Simulation summary

Formula, Symmetry, Functional, Remark, Result
trigonal MgSnSeO₆, P312, DFT-PBEsol, doubtful, directionally averaged hole effective mass (harmonic mean) 3.771 m₀
V3Ta2TiC6, P4mm, AM05, -, average DOS within approximately ±0.4 eV of the Fermi level 0.485 states/eV per atom